Task: estimate the PBEsol result for hexagonal NiTaGe (space group P-62m).
Answer: calculated E_g 0.0 eV

Task: estimate the HSE06 result for cubic ZrBa6O8 (space group Fm-3m) ([110], [001] shear strain component = +2.25%).
Answer: calculated E_g 4.0 eV

Task: estimate the HSE06 result for tetragonal AlY4S3 (space group I4/mmm) (cell parameters taken from Y4InS3).
Answer: calculated E_g 0.0 eV

Task: estimate the HSE06 result for monoclinic AlIn5P4Sb2 (space group Cm) (uniaxial strain ε = -1% along [010]).
Answer: calculated E_g 0.4 eV